PdSrSi(001) (P213), 13.0 Å thick layer / PBEsol / density of electronic states g(E) within roughly 0.2 eV on either side of the Fermi level: 0.503 states/eV per atom
LaYSbO2 (I4mm), (100) surface, 5.9 Å film / r²SCAN / density of electronic states g(E) within roughly 0.2 eV on either side of the Fermi level: 0.256 states/eV per atom